Calculated properties

ZrO<sub>2</sub>(-111) (monoclinic, hydroxylated, bridging OH at 4.5 nm⁻²), Si atom (bonded to 2 H and 2 Cl, and to 2 O of the surface) of intact adsorbed SiH2Cl2, coverage 0.75 per nm² by r2SCAN+rVV10 (remark: at best metastable, as a reacted form is lower; a bond of the surface opens) -> shortest bond length Si-H 1.52 Å, longest bond length Si-H 1.58 Å, shortest bond length Si-Cl 2.14 Å, longest bond length Si-Cl 2.37 Å, shortest bond length Si-O (to the surface) 1.79 Å, longest bond length Si-O (to the surface) 1.80 Å